Computed values

Compound & Space group & System & Theory & Remark & Result \\
\hline
IrLaAs & I41md, tetragonal & -4.5% uniaxial strain along [100] & BLYP & doubtful: the average over energy may be far from the value at the Fermi level itself, and can even change the other way & mean density of states in a window of roughly ±0.2 eV centred on EF 0.557 states/eV per atom \\
SnPb4STe2Se2 & C2/m, monoclinic & - & r²SCAN & - & a 13.95 Å; cell length b 6.300 Å; unit-cell parameter c 9.857 Å; D_calc 7.536 g/cc; ⟨dNN⟩ 3.024 Å; β (conventional cell) 134.9 degrees \\
In2CaAs2 & P63/mmc, hexagonal & - & evGW0@r2SCAN & - & calculated direct gap Eg,dir 0.612 eV \\
L12 Rh3V & - & +1.6% biaxial strain in the (001) plane & r²SCAN & doubtful: the average over energy may be far from the value at the Fermi level itself, and can even change the other way & mean density of states in a window of roughly ±0.2 eV centred on EF 0.579 states/eV per atom \\
GaIn2P2As & I4mm, tetragonal & - & OFR2 & - & calculated E_gap 0.00 eV \\
SOI2 & P21/m, monoclinic & on the lattice of SOBr2 & rev-vdW-DF2 & doubtful & electron effective mass m* 0.94 m_0 \\
Sn12Cr & Im-3, cubic & - & DFT-LDA & doubtful: it includes the strain energy of another functional's geometry & formation energy per atom 0.13 eV atom⁻¹ \\
Sc3Ca2S6 & C2/m, monoclinic & - & r2SCAN+D3(BJ)-ATM & - & V/N 21.1 Å3/atom \\
Au2FeMn5N2 & I4/mmm, tetragonal & - & HSE & - & magnetization M 2.21 μB/atom \\
Mn4YBaP4 & P4/mmm, tetragonal & at 6 GPa & PBEsol+DMFT & - & long-time d-shell moment in the paramagnet (maximum over sites) 1.101 μB; highest instantaneous on-site magnetic moment of the d electrons 2.162 μB; quasiparticle mass enhancement 2.507 \\
GeSi2O6 & C222, orthorhombic & -1.6% biaxial strain in the (001) plane & mBJ & doubtful & hole eff. mass (directional harmonic avg.) 3.342 m_0 \\
V4WTa5 & P4/mmm, tetragonal & - & HISS & - & V/N 15.9 Å3/atom \\